Computed values

| formula | space group | case | method | remark | result |
|---|---|---|---|---|---|
| AlN | F-43m | interstitial Na at the intrinsic stacking fault on (111), charge +1 | HSE06 on r2SCAN geometries (VASP) | not checked against measurements; uncertain by about 0.02 eV from the potential step across the fault | minimum segregation energy over sites in the planar fault, for the side of the polar fault on which the defect has the lower energy, negative if bound to the fault -1.027 eV |
| zincblende boron nitride | - | vacancy–Be defect pair (V_B–Be_B), in its lowest form at each charge | DD-r2SCAN | the pair may not be bound; not checked against measurements | P_min (q = -2, EF at VBM), lowest principal value of the elastic dipole tensor Pij (P > 0 for expansion) 7.9 eV; elastic dipole P_mid (intermediate eigenvalue, positive for outward expansion of the crystal), charge -2, EF = VBM 10.7 eV; highest principal component of the elastic dipole tensor, P_max (charge state -2, Fermi level at the valence band maximum, positive for expansion of the host) 19.0 eV |
| hexagonal lanthana | - | Ti dopant on a La site (Ti_La), charge 0, spin 1/2, about Cs symmetry, nucleus: O with 1 Ti at 2.03 Å and 3 La at 2.45 to 2.51 Å, 2.03 Å from the atom with the most spin | r2SCAN on HSE06 geometries | - | electric quadrupole interaction constant eQV_zz/h of O-17 -0.89 MHz; N↑ − N↓ in the atom's Voronoi cell 0.036 electrons |
| monoclinic ZrO2 | P21/c | La on Zr's site next to interstitial H, charge +1, spin 1/2, about C1 symmetry, nucleus: Zr with 7 O at 2.01 to 2.37 Å, 2.13 Å from the atom with the most spin | r2SCAN on HSE06 geometries | a lower, rearranged state exists; the isotropic part lacks core polarization; in a test radical the isotropic part was over 25% off the all-electron value | ⁹¹Zr anisotropic hyperfine coupling constant b (A∥ = a + 2b) -1.33 MHz |
| reaction Ti(N(CH3)2)3(Cp)* → Ti(cyclo[CCHCHCHCH])(N(CH3)2)3* + H* on Si-terminated C54-TiSi2(111) precovered with 7.7 CH3 per nm² | - | 1.82 nm² cell | harmonic transition-state theory on rev-vdW-DF2 | this method missed its lab check on clean surfaces' barriers; the barrier may be too high, as the path starts above the reactants' lowest state; the surface itself rearranges; the layer rearranges into a higher form than its reference, and a lower one may exist; may be too fast, as any rise to the separated fragments isn't counted | log10 of the reactive uptake coefficient at 300 °C, excluding site blocking by the layer -27.6 |
| alpha-gallium(III) oxide | - | Ba dopant on a Ga site (Ba_Ga) | DD-RSH-CAM | this charge state isn't settled | shortest Ba–O bond length, q = -1 2.28 Å; distance of the Ba atom from the lattice site, charge -1 0.56 Å |
| Ga-Zn-O in the amorphous phase (Ga:Zn at. ratio 2:1) | - | Ga atom (bonded to 4 O; 3.52 Å from the defect) at an O vacancy (charge 0; the missing O was bonded to 2 Ga and 2 Zn; nearest metals Zn at 1.6 Å, Zn at 1.6 Å, Ga at 1.9 Å, Ga at 2.5 Å and Ga at 3.5 Å) | HSE06 on r2SCAN geometries | such values missed their lab check; a learned potential made the glass; the sign means little, as η is near 1 | ⁷¹Ga C_Q 11.9 MHz |
| HCl-modified Ge(100) (0.8 HCl nm⁻² added to the bare p(2×2) buckled-dimer surface) | - | recoil ejection of GeCl from the surface, kick along the outward normal to the group GeCl as a whole, which has 3 Ge-Ge bonds to the surface and whose Ge lies 2.04 Å below the highest atom, 1.28 nm² cell at 0 K, one trajectory after a recoil of 6.716 eV | r2SCAN molecular dynamics | - | net rise of the GeCl over the first 16.19 fs 0.55 Å; net rise of the GeCl over the first 31.59 fs 1.02 Å; net rise of the GeCl over the first 51.39 fs 1.53 Å; net rise of the GeCl over the first 73.39 fs 2.02 Å; net rise of the GeCl over the first 99.79 fs 2.54 Å; net rise of the GeCl over the first 128.39 fs 3.01 Å |
| missing O atom with 2 H atoms added, near the boundary of amorphous HfO2 on amorphous Al2O3 | - | 0.1 Å into the amorphous Al2O3 from interface 1 | DFT-r2SCAN | one site in one model; a lower structure may be missing; includes a wider rearrangement of the stack; not checked against measurements | Eb relative to 2 free H atoms (positive if bound), at fixed charge q = +2 4.53 eV |
| Ge(001)-2x1:Cl | - | reaction SiH2Cl2(g) + Cl* → H* + SiHCl3(g) (exchange with a surface group; the two bonds swap partners) at a surface Sn atom next to Ge, 2.56 nm² cell | HSE06-D3(BJ)//r2SCAN+rVV10 | not checked against measurements | forward reaction barrier from the adsorbed state 1.23 eV; transition-state energy relative to the separated reactants 0.89 eV; Ea,rev (from adsorbed products) 1.42 eV; overall barrier height, largest energy difference between any state and a later, higher one, counting desorption 1.23 eV |
| clean Si0.5Ge0.5(001)-2×1 | - | band of the Si-B stretch of BH2 bonded to Si (one mode per cell) at the reacting site after the step BH3(g) → BH2* + H* (at the two atoms of one dimer (bare Si and bare Si)), 2.5 nm² cell | r2SCAN+rVV10 | not checked against measurements; the product may have lower forms | infrared intensity I⊥ (per cell, field perpendicular to the surface plane) 1.0 km/mol |
| MgZnO2 | Pmc2_1, orthorhombic | Cu interstitial (Cu_i), an ordered alloy | DFT-r2SCAN | - | shortest Cu–O bond length, q = +2 2.00 Å |
| monoclinic hafnia | - | Cu–S defect pair (Cu_i–S_O), charge +2, spin 1/2, on the O site with 3 Hf at a mean 2.08 Å, about C1 symmetry, nucleus: O with 1 Cu at 1.91 Å and 3 Hf at 2.16 to 2.20 Å, 1.91 Å from the atom with the most spin | DFT-HSE06 | - | smallest-magnitude principal value of the ¹⁷O hyperfine tensor -28.4 MHz; ¹⁷O principal hyperfine coupling constant (middle by magnitude) -28.7 MHz; ¹⁷O principal hyperfine coupling constant (largest in magnitude) -85.6 MHz; core-polarization contribution to the ¹⁷O isotropic hyperfine coupling constant 15.4 MHz |
| reactant complex of the gas-phase protolysis Si(CH3)3(N(CH3)2) + CH3CH2OH → Si(CH3)2(N(CH3)2)(OCH2CH3) + CH4 | - | singlet | r2SCAN-D4//ωB97X-D3(BJ) | not checked against measurements | ΔH(298 K) relative to separated reactants -30.6 kJ/mol |
| amorphous SiO2 surface with 4.1 OH groups per nm² | - | band of the antisymmetric Si-O stretch of O bonded to two Si (one mode per cell) at the reacting site after the step O-H* + SiMe3(NEt2) → O-SiMe2(NEt2)* + CH4, 1.5 nm² cell | DFT-PBEsol | not checked against measurements; one small patch, and a learned potential made the glass; the product may have lower forms; rough, from few k-points | IR intensity per cell summed over both in-plane directions 280 km/mol |
| Hf0.5Zr0.5O2 in the antipolar orthorhombic phase, space group Pbca (No. 61) | - | clamped to the polar phase's (011) plane at -3% biaxial strain, in its own lowest orientation, one quasi-random Hf16Zr16O64 cell | r2SCAN+rVV10 | - | mean qB(Hf) 2.72 e; mean qB(Zr) 2.69 e; mean qB(O) -1.35 e |
| Ru(10-10) with 1.1 Br per nm² on its terrace | - | etch step *RuBr + *Br → RuBr2(g) (the Ru is an adatom, and takes Br from the terrace), 0.92 nm² cell | r2SCAN+rVV10 | not checked against measurements; a structure isn't fully relaxed; its electronic state is in doubt; r2SCAN+rVV10's magnetism here may be an artefact; the open-shell product is less sure | energy change on desorption of the gaseous product 6.47 eV |
| Ga-Zn-O in the amorphous phase (Ga:Zn at. ratio 1:1) | - | O atom (bonded to 2 Ga and 1 Zn at 1.85 to 1.94 Å), defect-free, quenched sample 4 | DFT-r2SCAN | such values missed their lab check; a learned potential made the glass | electric quadrupole coupling constant C_Q of the O-17 nucleus 5.59 MHz; asymmetry parameter η of the electric field gradient tensor 0.48 |
| CaF2 | Fm-3m | Rh on Ca's site | G0W0@r2SCAN + r2SCAN relaxation energies | less sure for a partly filled d or f shell; an unsure finite-size correction; the carriers may be the host's own; a charge may not be stable; the host's gap may be too narrow; not converged with the cell's size; not checked against measurements | ε(3+/2+) − Ev 1.81 eV |
| CH2C(O)CHCHCHC* + O* → CH2C(O)CCHCHC* + OH* step on the (111) surface of Pt | - | - | harmonic transition-state theory on rev-vdW-DF2 | this method missed its lab check on barriers | lg(kf/s⁻¹) at 200 °C, site-normalised, unit coverages 2.3; lg(kf/s⁻¹) at 300 °C, site-normalised, unit coverages 4.3; lg(kf/s⁻¹) at 400 °C, site-normalised, unit coverages 5.7; log10 of the backward rate constant in site⁻¹ s⁻¹ at 300 °C and unit coverages 4.7 |
| vtms adsorbed on Al/Cu-terminated η2-CuAl(001) (axes b < c < a) | - | vtms: vinyltrimethylsilane, SiC5H12 | rev-vdW-DF2 | this method missed its lab check | adsorption energy, with more negative values meaning stronger binding -1.67 eV; reaction energy to form it from the gases CH4, SiH4 and H2 1.47 eV |
| gaseous ZnMe(O2CH) | - | name: (formato)(methyl)zinc | binary-encounter-Bethe (BEB) theory on G0W0 levels//ωB97X-D3(BJ) | not checked against measurements | total ionisation cross section σ_ion for 12 eV electrons 0.202 Å²; total ionisation cross section σ_ion for 15 eV electrons 1.06 Å²; total ionisation cross section σ_ion for 20 eV electrons 3.07 Å²; total ionisation cross section σ_ion for 30 eV electrons 6.35 Å²; total ionisation cross section σ_ion for 50 eV electrons 9.51 Å²; total ionisation cross section σ_ion for 70 eV electrons 10.6 Å² |
| bilayer of BiTeBr (Te-Bi-Br from the bottom) sliding from AbC AcB to AbC BaC stacking | - | sites lettered from the bottom, anions in capitals | rev-vdW-DF2 | not checked against measurements | in-plane lattice constant held at the single-layer value 4.279 Å; change in the vacuum-to-vacuum electric potential difference, top minus bottom -16.7 mV; magnitude of ΔP_2D/2 on switching (out-of-plane dipole per unit area) 0.074 pC/m |
| Mo((CH3)3CN)2(N(CH3)2)2 adsorbed on Mo(110) precovered with 5.7 CH3 per nm² | - | 1.75 nm² cell | RPBE//rev-vdW-DF2 | the same calculation in rev-vdW-DF2 missed its lab check on clean surfaces | adsorption energy, with more negative values meaning stronger binding 0.57 eV |
| SiMe2(NMe2)2 adsorbed on bare MgO(100) | - | coverage 0.71 per nm², intact | r2SCAN+rVV10 | - | net atoms-in-molecules (Bader) charge on the adsorbate -0.10 e; E_vac(after adsorption) − E_vac(before adsorption) -0.66 eV |
| (10-16)/(10-16) symmetric tilt interface with common [1-210] axis between two grains of hcp Hf | - | - | DFT-PBEsol | not checked against measurements | work of separation, W_sep 3.22 J/m^2 |
| SiH2I adsorbed on Ni/Si-terminated NiSi(111) precovered with 1.9 Me-amd per nm² | - | 1.54 nm² cell, Me-amd: N,N'-dimethylacetamidinate | rev-vdW-DF2 | this method missed its lab check on clean surfaces; the layer rearranges into a higher form than its reference, and a lower one may exist; the search may have missed a lower arrangement of the layer | reaction energy to form it from the gases SiH4, HI and H2 -1.86 eV |
| Pca2₁ ZrO2 with 6.25% La on cation sites and 3.12% F on anion sites | - | stress-free, one quasi-random Zr30La2O62F2 cell, uniform polarization reversal through the tetragonal structure | DFT-r2SCAN | not checked against measurements | ΔEsw (switching barrier) 37.0 meV per formula unit; energy offset of the reversed-polarization state from the starting state, without dopant migration 13.6 meV per formula unit; switched charge density along c divided by two (Ps) 45.6 μC/cm² |
| gas-phase dissociative electron attachment e⁻ + SeMe(NEt2) → SeMe⁻ + NEt2 | - | - | PBE0-D3(BJ)//ωB97X-D3(BJ) | not checked against measurements | thermochemical threshold at 0 K 0.28 eV |
| the reaction Ir(hfac)(CO)2* + O* → Ir(CO)2* + CF3C(O)2CHC(CF3)O* on Ir(211) precovered with 5.5 O per nm² | - | 1.82 nm² cell, hfac: hexafluoroacetylacetonate | optB88-vdW//rev-vdW-DF2 | the same calculation in rev-vdW-DF2 missed its lab check on clean surfaces' barriers; the layer rearranges into a higher form than its reference, and a lower one may exist; the barrier may be too high, as the path starts above the reactants' lowest state; the search may have missed a lower arrangement of the layer; the barrier may be too low, as DFT didn't follow the whole path; DFT didn't follow the whole path | energy barrier measured from the isolated adsorbed reactants 1.17 eV |
| Sc on Hf's site near the interface of amorphous HfO2 on amorphous InGaZn4O7 | - | 0.7 Å into the amorphous HfO2 from interface 1, at a site bonded to 5 O | DFT-HSE06 | one site in one model; a metastable level; involves a charge at which the stack's own anions bond to each other; this method missed its lab check | (+1/0) charge transition level above the a-InGaZn4O7 VBM 1.61 eV; separation between the amorphous InGaZn4O7 conduction-band edge and the +1/0 trap level, EC − Et 0.86 eV; (+1/0) charge transition level above the a-HfO2 VBM 1.34 eV; separation between the amorphous HfO2 conduction-band edge and the +1/0 trap level, EC − Et 4.22 eV |
| the gas-phase dissociative electron attachment e⁻ + GaMe2(NMe3) → GaMe2⁻ + NMe3 | - | - | CCSD(T)//ωB97X-D3(BJ) | not checked against measurements | thermochemical threshold at 0 K -0.19 eV |